Calculated properties

According to LDA (VWN), MoSTe [R3m] ((0001) biaxial strain, ε = +1.2%) has a theoretical Eg^dir of 1.318 eV.